crystal & symmetry & case & method & remark & result \\
\hline
Cd3In & P4/mmm & under +0.8% of biaxial strain in the (001) plane & DFT-PBEsol & - & electronic density of states near the Fermi level (within about 0.4 eV) 0.350 states/eV per atom \\
MnIrCl6 & C2, monoclinic & isolated sheet, 2 layers thick & PBEsol+DMFT & - & largest paramagnetic-state d-shell local moment at long times 4.601 μB; largest equal-time local magnetic moment of any d shell 4.649 μB \\
MgAl2O4 spinel & Fd-3m, cubic & Sr_Mg defect, substitution level 1/8 & DFT (LDA) & doubtful: it includes the strain energy of another functional's geometry & substitutional energy 1.8 eV \\
PuAs (001) surface & Fm-3m, cubic & 11.5 Å thick & DFT-r2SCAN & - & total magnetic moment per atom 2.5 μ_B/atom \\
Mn2ZrGe2 (100) surface & I4/mmm, tetragonal & 7.5 Å thick & DFT-PBEsol & - & work function Φ 4.5 eV \\
PdGeS3 & C2/m, monoclinic & Bi_Ge defect, substitution level 1/6 & DFT-HSE06 & - & calculated highest occupied to lowest unoccupied eigenvalue gap 0.739 eV; total spin moment per cell 1 μB; maximum site-projected spin moment 0.297 μB \\
CuC4N2H4Cl2 & - & isolated sheet & DFT-r2SCAN & - & E_vac − E_VBM 5.9 eV \\
Zr6CN2 (10-10) surface & P-31m, trigonal & 4.9 Å thick & DFT-PBEsol & - & work function Φ 3.2 eV \\
TaNi2Zn & P4/mmm & - & PET-OMat-S (machine-learned potential) & - & isotropic shear modulus μ (Hill approximation) 64.13 GPa; Young's modulus (Voigt–Reuss–Hill average) 170.9 GPa; ν_VRH 0.333; longitudinal wave speed cL in a polycrystal 4.729 km/s; transverse elastic wave velocity in the polycrystal 2.368 km/s; Debye temperature ΘD from the average sound velocity 334.6 K \\
FeIr3 & Pm-3m, cubic & Pb_Fe defect, substitution level 1/8 & DFT-PBEsol & doubtful: the cells may be in different spin or electronic states, so their differences needn't come from the stated change & a 3.805 Å; average distance from the dopant site to its 12 nearest neighbors 2.785 Å; ΔV/V (per-atom volumes) 5.090 % \\
AlCu & P21/m & (010) surface, 8.0 Å film & DFT-r2SCAN & - & specific surface energy 1.4 J/m^2 \\
Be2H3BO5 & P1, triclinic & - & r²SCAN+D3(BJ) & - & calculated direct gap Eg,dir 6.435 eV \\
Yb2Ni4AsP3 & Amm2 & - & DFT-PBEsol & doubtful: it relaxed to a cell whose proportions differ from the given one's by over 8% & longitudinal wave speed cL in a polycrystal 5.125 km/s; transverse elastic wave velocity in the polycrystal 2.825 km/s; Debye temperature ΘD from the average sound velocity 389.4 K \\
CaPtGeSi2 & I4mm, tetragonal & Zn_Ge defect, substitution level 1/9 & r²SCAN+SOC & doubtful: it includes the strain energy of another functional's geometry & substitutional energy 0.3 eV \\
Mg2LaPt & Cmcm & - & r²SCAN+SOC & - & electronic density of states near the Fermi level (within about 0.4 eV) 0.537 states/eV per atom \\
Ba2PdAu3Zn4 & P-4m2 & Ga substituting for Au (4-fold site), 1 in 12 & DFT-PBEsol & - & substitutional energy 0.4 eV \\